Computed values

cubic strontium hafnate (No. 221) by SCAN (remark: doubtful: it includes the strain energy of another functional's geometry) => total-energy difference E − E_I4/mcm 25.63 meV per atom
InS (P63mc) by DFT (PBE) (remark: doubtful: it includes the strain energy of another functional's geometry) => total-energy difference E − E_I4/mcm 142.1 meV per atom
cubic LAO by AM05 => total-energy difference E − E_I4/mcm 3.44 meV per atom
cubic SRO (No. 221) by MS2 (remark: doubtful: it includes the strain energy of another functional's geometry) => total-energy difference E − E_I4/mcm 15.96 meV per atom
orthorhombic perovskite magnesium metatitanate (No. 62) by DFT-LDA (remark: doubtful: it includes the strain energy of another functional's geometry) => total-energy difference E − E_I4/mcm -163.2 meV per atom